DFT results

Task: estimate the PBE result for a PdPtFe$_2$(110) slab in P4/mmm (film 3.8 angstroms in thickness).
Answer: surface energy per unit area 1.89 J m⁻²

Task: estimate the r2SCAN result for a TiW$_2$Ta$_2$C$_5$(110) slab in I4/mmm (film 6.6 angstroms in thickness) (remark: doubtful: it includes the strain energy of another functional's geometry).
Answer: surface energy per unit area 1.47 J m⁻²

Task: estimate the PBEsol result for the (100) surface of Ni3Fe in I4/mmm (5.2 Å film).
Answer: surface energy per unit area 2.72 J m⁻²

Task: estimate the revPBE result for an AlIn$_2$Sc$_3$N$_6$(100) slab in C2/m (film 4.8 angstroms in thickness) (remark: doubtful: it includes the strain energy of another functional's geometry).
Answer: surface energy per unit area 1.85 J m⁻²

Q: What does PET-MAD-S 1.6 (machine-learned potential) give for the (11-20) surface of TiTaNbC3 in P3m1 (4.6 Å film)?
A: The surface energy per unit area is 3.88 J m⁻².

Task: estimate the PBEsol result for an ordered Cd$_{0.5}$Zn$_{0.5}$Se$_{0.5}$Te$_{0.5}$(11$\bar{2}$0) slab in R3m (film 8.6 angstroms in thickness).
Answer: surface energy per unit area 0.32 J m⁻²

Task: estimate the LDA result for a GeSe$_2$(110) slab in I$\bar{4}$2d (film 8.6 angstroms in thickness) (remark: doubtful: it includes the strain energy of another functional's geometry).
Answer: surface energy per unit area 0.64 J m⁻²

Q: What does LDA give for the (11-20) surface of CuPt-ordered Ga2PAs in R3m (9.7 Å film)?
A: The surface energy per unit area is 0.88 J m⁻².

Q: What does rev-vdW-DF2 give for a B1 ZrN(110) slab (film 9.7 angstroms in thickness) (remark: doubtful: it includes the strain energy of another functional's geometry)?
A: The surface energy per unit area is 2.89 J m⁻².

Q: What does WC give for a NiSi$_2$(111) slab in Fm$\bar{3}$m (film 18.7 angstroms in thickness) (remark: doubtful: it includes the strain energy of another functional's geometry)?
A: The surface energy per unit area is 1.20 J m⁻².

Q: What does PET-OMAD-S (machine-learned potential) give for the (001) surface of tetragonal WSi2 in I4/mmm (7.8 Å film)?
A: The surface energy per unit area is 2.49 J m⁻².

Task: estimate the PBE result for an ordered Sn$_{0.5}$Ge$_{0.5}$S$_{0.5}$Te$_{0.5}$(11$\bar{2}$0) slab in R3m (film 4.2 angstroms in thickness) (remark: doubtful: it includes the strain energy of another functional's geometry).
Answer: surface energy per unit area 0.11 J m⁻²

Q: What does PBE give for a CdAg$_2$Li(110) slab in Fm$\bar{3}$m (film 4.6 angstroms in thickness)?
A: The surface energy per unit area is 0.64 J m⁻².

Q: What does r2SCAN give for the (010) surface of Mg3NiC4 in Immm (4.3 Å film) (remark: doubtful: it includes the strain energy of another functional's geometry)?
A: The surface energy per unit area is 0.80 J m⁻².

Task: estimate the PBEsol result for a Ga$_2$AsCl(100) slab in Pmn2$_1$ (film 8.0 angstroms in thickness).
Answer: surface energy per unit area 0.21 J m⁻²

Task: estimate the LDA result for an AlGa$_2$Sb$_3$(100) slab in Imm2 (film 4.4 angstroms in thickness) (remark: doubtful: it includes the strain energy of another functional's geometry).
Answer: surface energy per unit area 0.58 J m⁻²

Task: estimate the PBE result for the (110) surface of Na3Bi in Fm-3m (10.7 Å film) (remark: doubtful: it includes the strain energy of another functional's geometry).
Answer: surface energy per unit area 0.36 J m⁻²

Task: estimate the PW91 result for a NiCoVSi$_3$(11$\bar{2}$0) slab in R3m (film 3.8 angstroms in thickness) (remark: doubtful: it includes the strain energy of another functional's geometry).
Answer: surface energy per unit area 2.05 J m⁻²

Q: What does PBE give for a WC-type NbN(11$\bar{2}$0) slab (film 7.3 angstroms in thickness) (remark: doubtful: it includes the strain energy of another functional's geometry)?
A: The surface energy per unit area is 3.04 J m⁻².

Q: What does SevenNet-l3i5 (machine-learned potential) give for the (110) surface of YScN2 in P4/mmm (7.1 Å film)?
A: The surface energy per unit area is 0.88 J m⁻².

Task: estimate the r2SCAN result for a Na$_2$KSbS$_4$(001) slab in I$\bar{4}$2m (film 7.8 angstroms in thickness).
Answer: surface energy per unit area 0.22 J m⁻²

Q: What does PET-OMat-S (machine-learned potential) give for a NiCoB$_2$(100) slab in P2$_1$/m (film 11.1 angstroms in thickness)?
A: The surface energy per unit area is 2.40 J m⁻².

Task: estimate the r2SCAN result for a SnPbSSe(11$\bar{2}$0) slab in R3m (film 4.2 angstroms in thickness) (remark: doubtful: it includes the strain energy of another functional's geometry).
Answer: surface energy per unit area 0.15 J m⁻²

Task: estimate the PBEsol result for an In(001) slab in I$\bar{4}$3d (film 7.3 angstroms in thickness).
Answer: surface energy per unit area 0.51 J m⁻²
When In (phase not stated) is measured, the mean surface energy is 0.674 J/m² (high temperature, printed temperature unit doubtful).

Q: What does PET-MAD-S 1.6+D3(BJ) (machine-learned potential) give for the (110) surface of tetragonal LaVO4 in I41/amd (5.3 Å film)?
A: The surface energy per unit area is 0.88 J m⁻².

Task: estimate the r2SCAN result for the (11-20) surface of RbYS2 in R-3m (6.1 Å film).
Answer: surface energy per unit area 0.76 J m⁻²

Task: estimate the WC result for an Os$_2$LaSi$_2$(100) slab in I4/mmm (film 8.4 angstroms in thickness) (remark: doubtful: it includes the strain energy of another functional's geometry).
Answer: surface energy per unit area 2.42 J m⁻²

Task: estimate the r2SCAN result for the (11-20) surface of MgGeN2 in R3m (6.4 Å film).
Answer: surface energy per unit area 1.33 J m⁻²

Task: estimate the MACE-MPA-0+D3(BJ) (machine-learned potential) result for an AlInO$_3$(11$\bar{2}$0) slab in R3c (film 10.3 angstroms in thickness).
Answer: surface energy per unit area 1.61 J m⁻²

Task: estimate the r2SCAN result for the (0001) surface of Sr3CrN3 in P63/m (5.3 Å film) (remark: doubtful: it includes the strain energy of another functional's geometry).
Answer: surface energy per unit area 0.70 J m⁻²

Q: What does PBEsol give for an Al$_3$Ba$_3$SiGe$_2$(10$\bar{1}$0) slab in R32 (film 8.7 angstroms in thickness) (remark: doubtful: it includes the strain energy of another functional's geometry)?
A: The surface energy per unit area is 0.92 J m⁻².

Q: What does PBEsol give for a HfSiO$_4$(110) slab in I4$_1$/amd (film 4.7 angstroms in thickness)?
A: The surface energy per unit area is 1.38 J m⁻².